DFT results

DFT-PBE gives BaPbCrNbO6 [F-43m] an electron effective mass of 0.62 m₀. r2SCAN+D3(BJ) predicts that CuAu-ordered GaAs₀.₅P₀.₅ [P4̄m2] (remark: doubtful) has an electron effective mass of 0.32 m₀. DFT-r2SCAN predicts that ordered In₀.₂Al₀.₈Sb [R3m] (remark: doubtful: two programs disagree under PBEsol) has an electron effective mass of 0.18 m₀. DFT-PBE gives ordered LiTa₀.₅Nb₀.₅O₃ [R3̄] (+4.5% biaxial strain in the (0001) plane) (remark: doubtful) an electron effective mass of 0.58 m₀.